{"formula": "V2Ni3", "sg": "Cmcm", "case": "(100) surface, 12.6 Å film", "xc": "PBEsol", "computed bandgap energy [eV]": 0.00}
{"formula": "Sc2Cu2Sn", "sg": "Cmmm", "case": "(110) surface, 7.9 Å film", "xc": "HSE06", "density of states N(E) averaged over approximately EF ± 0.2 eV [states/eV per atom]": 0.546}
{"formula": "InAl3As4", "sg": "P1", "xc": "PBEsol", "hole conductivity effective mass (directional harmonic mean) [mₑ]": 0.189}
{"formula": "HfAl3", "sg": "Fmmm", "xc": "BEEF-vdW", "589 nm reflectivity [%]": 55.74, "real part of the complex refractive index at 589 nm": 5.118, "real part of the complex refractive index at 193 nm": 0.832, "extinction coefficient at 193 nm": 2.807}
{"formula": "ScRh3", "sg": "Pm-3m", "case": "(111) facet, 4.5 Å thin film", "xc": "rVV10", "remark": "doubtful: it includes the strain energy of another functional's geometry", "surface formation energy [J m-2]": 2.07}
{"formula": "NbRhPtZn", "sg": "I-4m2", "case": "neutral antisite Rh on the Zn sublattice, 32-atom host supercell, chemical potentials taken from the elemental phases", "xc": "r²SCAN+SOC", "remark": "doubtful: it includes the strain energy of another functional's geometry", "defect formation energy [eV]": -0.22}
{"formula": "RuCo4Cu9", "sg": "P-6m2", "xc": "optB86b-vdW", "density of states N(E) averaged over approximately EF ± 0.4 eV [states/eV per atom]": 0.840, "electron spin polarization in an energy window around EF [%]": -45.93, "maximum local spin moment [μ_B]": 1.493}
{"formula": "LaPdNi4", "sg": "Cmmm", "case": "neutral Ni vacancy (11-fold site), 36-atom cell", "xc": "OFR2", "density of states N(E) averaged over approximately EF ± 0.4 eV [states/eV per atom]": 1.120, "electron spin polarization in an energy window around EF [%]": -34.66, "net spin magnetic moment per cell [μ_B]": 7.541, "maximum local spin moment [μ_B]": 0.381}
{"formula": "Hf2Ni2Sn", "sg": "P4_2/mnm", "case": "(100) facet, 14.0 Å thin film", "xc": "r²SCAN+rVV10", "computed bandgap energy [eV]": 0.00}
{"formula": "Ag4SiO4", "sg": "P42/n", "case": "In substituting for Si, 1 in 4", "xc": "HSE06", "remark": "doubtful: it includes the strain energy of another functional's geometry", "energy of substitution [eV]": 6.80}
{"formula": "AgCuAsO4", "sg": "I-4", "case": "neutral antisite Cu on the Ag sublattice, 28-atom host supercell, chemical potentials taken from the elemental phases", "xc": "MACE-MPA-0 (machine-learned potential)", "defect formation energy [eV]": -0.16}
{"formula": "Ba2Ag3Al4Sn", "sg": "C222", "case": "Al-site In (site 3 of 3), substitution level 1/12", "xc": "r²SCAN+SOC", "remark": "doubtful: it includes the strain energy of another functional's geometry", "energy of substitution [eV]": -0.36}
{"formula": "Cu4SiGe", "sg": "Imma", "xc": "LDA", "density of states N(E) averaged over approximately EF ± 0.4 eV [states/eV per atom]": 0.326}
{"formula": "BaRuRhP2", "sg": "I-4m2", "case": "(100) facet, 4.0 Å thin film", "xc": "PET-MAD-S 1.6 (machine-learned potential)", "surface formation energy [J m-2]": 1.31}
{"formula": "Ca2Pd2Ag", "sg": "Immm", "case": "(100) surface, 8.9 Å film", "xc": "HSE06", "density of states N(E) averaged over approximately EF ± 0.2 eV [states/eV per atom]": 0.241}
{"formula": "TiSnTaSe6", "sg": "P3m1", "case": "Sn-site Pb, substitution level 1/4", "xc": "r²SCAN+D3(BJ)", "density of states N(E) averaged over approximately EF ± 0.4 eV [states/eV per atom]": 0.341}